r2SCAN+rVV10 gives a gain peak (mostly the antisymmetric deformation of CH3 bonded to N; the lower in wavenumber of 2 such) in the infrared difference spectrum (after less before, reacting groups only, field normal to the surface, 20 cm-1 line width) of the step O-H* + SiMe2(NMe2)2 → O-SiMe2(NMe2)* + HNMe2 on hydroxylated monoclinic HfO2(-111), with 2.3 terminal OH and 2.3 bridging OH per nm² (1.3 nm² cell) (remark: such values missed their lab check in r2SCAN+rVV10; the product may have lower forms) an ω_harm of 1484 cm⁻¹.